First-principles data

[transition-state theory with Eckart tunneling on r2SCAN-D4//ωB97X-D3(BJ)] Ru(CO)4 + Si2H6 → Ru(SiH3)2(CO)4 (gas phase, oxidative addition) (remark: the same calculation in ωB97M-V missed its lab check on rates; overstated, as the saddle lies below the reactants; may be far slower at low pressure): log10 of the rate constant in cm³ molecule⁻¹ s⁻¹ (100 °C, high-pressure limit) = -12.9, log10 of the rate constant in cm³ molecule⁻¹ s⁻¹ (200 °C, high-pressure limit) = -13.4, log10 of the rate constant in cm³ molecule⁻¹ s⁻¹ (300 °C, high-pressure limit) = -13.7, log10 of the rate constant in cm³ molecule⁻¹ s⁻¹ (400 °C, high-pressure limit) = -13.8
[transition-state theory with Eckart tunneling on r2SCAN-D4//ωB97X-D3(BJ)] addition reaction MoO2Br2 + H2 → Mo(OH)2Br2 in the gas phase (remark: not checked against measurements; needs a change of spin, so may be far slower; may be far slower at low pressure; a path in another spin may be far faster): log10 of the rate constant in cm³ molecule⁻¹ s⁻¹ (100 °C, singlet path, high-pressure limit) = -38.3, log10 of the rate constant in cm³ molecule⁻¹ s⁻¹ (200 °C, singlet path, high-pressure limit) = -33.7, log10 of the rate constant in cm³ molecule⁻¹ s⁻¹ (300 °C, singlet path, high-pressure limit) = -30.2, log10 of the rate constant in cm³ molecule⁻¹ s⁻¹ (400 °C, singlet path, high-pressure limit) = -27.7
[transition-state theory with Eckart tunneling on r2SCAN-D4//ωB97X-D3(BJ)] the gas-phase ligand exchange TaF5 + SiH(CH3)3 → TaHF4 + SiF(CH3)3 (remark: not checked against measurements): log10 of the rate constant in cm³ molecule⁻¹ s⁻¹ (100 °C, high-pressure limit) = -21.3, log10 of the rate constant in cm³ molecule⁻¹ s⁻¹ (200 °C, high-pressure limit) = -19.9, log10 of the rate constant in cm³ molecule⁻¹ s⁻¹ (300 °C, high-pressure limit) = -18.9, log10 of the rate constant in cm³ molecule⁻¹ s⁻¹ (400 °C, high-pressure limit) = -18.2
[transition-state theory with Eckart tunneling on PBE0-D3(BJ)//ωB97X-D3(BJ)] exchange reaction SiH(CH3)3(g) + Al(CH3)3(g) → Si(CH3)4(g) + AlH(CH3)2(g) (remark: not checked against measurements): log10 of the rate constant in cm³ molecule⁻¹ s⁻¹ (100 °C, high-pressure limit) = -27.1, log10 of the rate constant in cm³ molecule⁻¹ s⁻¹ (200 °C, high-pressure limit) = -24.6, log10 of the rate constant in cm³ molecule⁻¹ s⁻¹ (300 °C, high-pressure limit) = -22.9, log10 of the rate constant in cm³ molecule⁻¹ s⁻¹ (400 °C, high-pressure limit) = -21.7
[transition-state theory with Eckart tunneling on PW6B95-D3(BJ)//ωB97X-D3(BJ)] gas-phase oxidative addition Ru(C2H5)Cp(CO) + H2O → RuH(C2H5)Cp(OH)(CO) (remark: the same calculation in ωB97M-V missed its lab check on rates; may be far slower at low pressure): log10 of the rate constant in cm³ molecule⁻¹ s⁻¹ (100 °C, high-pressure limit) = -28.7, log10 of the rate constant in cm³ molecule⁻¹ s⁻¹ (200 °C, high-pressure limit) = -25.5, log10 of the rate constant in cm³ molecule⁻¹ s⁻¹ (300 °C, high-pressure limit) = -23.3, log10 of the rate constant in cm³ molecule⁻¹ s⁻¹ (400 °C, high-pressure limit) = -21.8
[transition-state theory with Eckart tunneling on PW6B95-D3(BJ)//ωB97X-D3(BJ)] gas-phase reaction MoO2Br2 + Si(OH)(OSiH3)3 → MoO2(OSi(OSiH3)3)Br + HBr, second reactant: a molecular model of a lone silanol; surface modeled: silica (remark: not checked against measurements): log10 of the rate constant in cm³ molecule⁻¹ s⁻¹ (100 °C, high-pressure limit) = -21.4, log10 of the rate constant in cm³ molecule⁻¹ s⁻¹ (200 °C, high-pressure limit) = -20.6, log10 of the rate constant in cm³ molecule⁻¹ s⁻¹ (300 °C, high-pressure limit) = -20.0, log10 of the rate constant in cm³ molecule⁻¹ s⁻¹ (400 °C, high-pressure limit) = -19.5
[transition-state theory with Eckart tunneling on PBE0-D3(BJ)//ωB97X-D3(BJ)] the gas-phase abstraction Cu(iPr-amd) + Cl → Cu(CH3CH(CH3)NC(CH3)NC(CH3)CH3) + HCl, iPr-amd: N,N'-diisopropylacetamidinate (remark: not checked against measurements; in ωB97M-V at 300 °C it's limited by collisions, so only an upper bound; overstated, as the saddle lies below the reactants; the pair may be trapped as a complex): log10 of the rate constant in cm³ molecule⁻¹ s⁻¹ (100 °C, high-pressure limit) = -9.4, log10 of the rate constant in cm³ molecule⁻¹ s⁻¹ (200 °C, high-pressure limit) = -9.3, log10 of the rate constant in cm³ molecule⁻¹ s⁻¹ (300 °C, high-pressure limit) = -9.3, log10 of the rate constant in cm³ molecule⁻¹ s⁻¹ (400 °C, high-pressure limit) = -9.3
[transition-state theory with Eckart tunneling on PBE0-D3(BJ)//ωB97X-D3(BJ)] gas-phase oxidative addition Ru(CH3)Cp(CO) + NH3 → RuH(CH3)(NH2)Cp(CO) (remark: the same calculation in ωB97M-V missed its lab check on rates; may be far slower at low pressure): log10 of the rate constant in cm³ molecule⁻¹ s⁻¹ (100 °C, high-pressure limit) = -19.6, log10 of the rate constant in cm³ molecule⁻¹ s⁻¹ (200 °C, high-pressure limit) = -18.4, log10 of the rate constant in cm³ molecule⁻¹ s⁻¹ (300 °C, high-pressure limit) = -17.6, log10 of the rate constant in cm³ molecule⁻¹ s⁻¹ (400 °C, high-pressure limit) = -17.0
[transition-state theory with Eckart tunneling on ωB97M-V//ωB97X-D3(BJ)] abstraction MoOCl4(g) + CH3(g) → MoOCl3(g) + CH3Cl(g) (remark: not checked against measurements; overstated, as the saddle lies below the reactants): log10 of the rate constant in cm³ molecule⁻¹ s⁻¹ (100 °C, high-pressure limit) = -11.6, log10 of the rate constant in cm³ molecule⁻¹ s⁻¹ (200 °C, high-pressure limit) = -11.6, log10 of the rate constant in cm³ molecule⁻¹ s⁻¹ (300 °C, high-pressure limit) = -11.6, log10 of the rate constant in cm³ molecule⁻¹ s⁻¹ (400 °C, high-pressure limit) = -11.5
[transition-state theory with Eckart tunneling on PBE0-D3(BJ)//ωB97X-D3(BJ)] gas-phase ligand exchange Pt(MeCp)(CH3)3 + Si2H6 → PtH(MeCp)(CH3)2 + CH3SiH2SiH3 (remark: not checked against measurements; part of the path wasn't followed, so the barrier may be higher): log10 of the rate constant in cm³ molecule⁻¹ s⁻¹ (100 °C, high-pressure limit) = -32.3, log10 of the rate constant in cm³ molecule⁻¹ s⁻¹ (200 °C, high-pressure limit) = -28.7, log10 of the rate constant in cm³ molecule⁻¹ s⁻¹ (300 °C, high-pressure limit) = -26.3, log10 of the rate constant in cm³ molecule⁻¹ s⁻¹ (400 °C, high-pressure limit) = -24.6
[transition-state theory with Eckart tunneling on PBE0-D3(BJ)//ωB97X-D3(BJ)] the gas-phase silylation Al(CH3)3 + SiHCl3 → Al(SiCl3)(CH3)2 + CH4 (remark: not checked against measurements): log10 of the rate constant in cm³ molecule⁻¹ s⁻¹ (100 °C, high-pressure limit) = -26.9, log10 of the rate constant in cm³ molecule⁻¹ s⁻¹ (200 °C, high-pressure limit) = -24.4, log10 of the rate constant in cm³ molecule⁻¹ s⁻¹ (300 °C, high-pressure limit) = -22.6, log10 of the rate constant in cm³ molecule⁻¹ s⁻¹ (400 °C, high-pressure limit) = -21.4
[transition-state theory with Eckart tunneling on PBE0-D3(BJ)//ωB97X-D3(BJ)] gas-phase ligand exchange Rh(MeCp)(chd) + AlH3 → RhH(chd) + AlH2(MeCp), chd: 1,3-cyclohexadiene (remark: not checked against measurements; in ωB97M-V at 300 °C it's limited by the products' separation, so only an upper bound; one step's saddle wasn't found in DFT): log10 of the rate constant in cm³ molecule⁻¹ s⁻¹ (100 °C, high-pressure limit) = -27.2, log10 of the rate constant in cm³ molecule⁻¹ s⁻¹ (200 °C, high-pressure limit) = -22.8, log10 of the rate constant in cm³ molecule⁻¹ s⁻¹ (300 °C, high-pressure limit) = -19.9, log10 of the rate constant in cm³ molecule⁻¹ s⁻¹ (400 °C, high-pressure limit) = -17.8